First-principles data

Compound & Space group & Case & Functional & Remark & Result & measured \\
\hline
tetragonal K4TeSe & P4/mmm & - & PET-OMAD-S (machine-learned potential) & - & transverse wave speed cT in a polycrystalline solid 1.796 km/s; Debye temperature from elastic wave velocities 173.6 K & - \\
hexagonal LaPd2 & P6/mmm & - & DFT-PBE & - & cell volume per atom 23.3 Å³/atom & - \\
CsCl-type ZrRu & - & under biaxial strain of +1.5% in the (001) plane & DFT-r2SCAN & - & lowest optical-branch frequency at the BZ center (negative for an imaginary mode) 177.8 cm^-1 & - \\
hexagonal BaAgSb & P63/mmc & in the BaAgBi lattice & mBJ & - & calculated direct band gap 0.875 eV & - \\
zinc-blende boron arsenide & - & under biaxial strain of -1.5% in the (001) plane & SCAN & - & calculated band-gap energy 1.21 eV & unstrained BAs (F-43m): band gap = 1.8 eV (approximate value) \\
half-Heusler hafnium nickel tin & - & - & PBEsol0 & - & calculated band-gap energy 1.15 eV & band gap = 0.22 eV (half-Heusler, approximate, undoped) \\
cubic rubidium sulphide & - & - & PBE+D3(BJ) & - & calculated direct band gap 2.464 eV & - \\
Pt2Si & I4/mmm & - & revPBE & without LO-TO splitting & highest-frequency Γ mode without LO–TO splitting 316 cm^-1 & - \\
trigonal HfSiC2 & P3m1 & +1% [1-100] uniaxial strain & DFT-PBEsol & - & electron effective mass m* 0.33 m₀ & - \\
tetragonal CuRhAl2 & P4/mmm & - & DFT-PBEsol & - & electron-phonon resistivity at 300 K 13.7 μΩ-cm & - \\
zinc-blende gallium antimonide & F-43m & under biaxial strain of +0.75% in the (110) plane & LAK & - & E_strained − E_unstrained 1.279 meV per atom; ⟨σ∥⟩ (tension positive) 0.771 GPa & - \\
Hf2ZrC3 & P-3m1 & - & PET-OMAD-S (machine-learned potential) & - & C44 178.9 GPa; Poisson's ratio from the Hill-averaged bulk and shear moduli 0.221; longitudinal sound speed in the polycrystalline material 6.310 km/s; transverse wave speed cT in a polycrystalline solid 3.779 km/s; Debye temperature from elastic wave velocities 537.7 K & - \\